Computed values

Crystal & Case & Method & Remark & Initial-state Zn 1s binding-energy shift (relative to its element's mean in the defect-free film) [eV] & Initial-state Zn 1s binding-energy shift (relative to the same atom without the defect) [eV] \\
\hline
a-InGaZnO4 model prepared by cooling at 270 K/ps & Zn atom (bonded to 4 O; 3.94 Å from the defect) at an O vacancy (charge 0; the missing O was bonded to 2 In and 1 Zn; nearest metals Zn at 1.7 Å, In at 1.9 Å, In at 2.4 Å, Zn at 2.9 Å and Zn at 3.1 Å) & DFT (r2SCAN) & not checked against measurements; a learned potential made the glass; with the core hole its sign may differ & 0.43 & 0.40 \\